Computed values

According to PBE, the (110) face of NaCl-type cadmium(II) telluride (film thickness 10.7 Å) has a WF of 4.7 eV. Experiment gives CdTe (F-43m) a work function of 5.5 eV (p-type, approximate).

According to PBE, a neutral phosphorus antisite on the gallium site (site 1 of 4) in As1 Ga4 P1 Sb2 (Pm, No. 6) (32-atom cell, μi = μi(pure element)) has a formation enthalpy of 1.8 eV.

At the PBE+D3(BJ) level, ordered Sn₀.₇₅Ge₀.₂₅Se₂ (P-3m1, No. 164) shows a lattice parameter a of 7.562 angstrom, a c of 5.969 angstrom, a density ρ of 5.958 g/cm³, a mean nearest-neighbour distance of 2.655 angstrom and a mean interlayer distance of 5.969 angstrom.

At the SevenNet-0 (machine-learned potential) level, ordered Al₁.₅Ga₀.₅O₃ (R3, No. 146) shows a ΔEf of -2.7 eV atom⁻¹.

According to PET-MAD-S 1.6 (machine-learned potential), the (010) face of stannous sulfide (SnS) (Pnma, No. 62) (film thickness 8.1 Å) has a surface formation energy of 0.4 J m⁻².

At the r²SCAN level, 3C-carborundum shows a polycrystalline longitudinal sound velocity of 12.45 km s⁻¹, an aggregate shear-wave velocity VS of 7.964 km s⁻¹ and a Debye temperature from elastic constants of 1196 K. In experiments on it, the longitudinal speed of sound is 11.2 km/s (cubic) and the Debye temperature is 1200 K (3C, 300 K). In experiments on SiC (phase not stated), the transverse speed of sound is 7.52 km/s (ceramic, 293 K, sintered).

According to LDA, sodium substituting for strontium in O6 Ru1 Sr2 Ti1 (P4/mmm, No. 123) (1 of 8 replaced) has a substitution energy of 3.5 eV.

According to WC, the (100) face of As2 In3 N1 (Imm2, No. 44) (film thickness 4.0 Å) has a surface formation energy of 0.5 J m⁻².